Simulation summary

- Ca2Al2Se5 [P-3m1]: rVV10 (remark: without LO-TO splitting) highest-frequency Γ mode without LO–TO splitting 445 cm⁻¹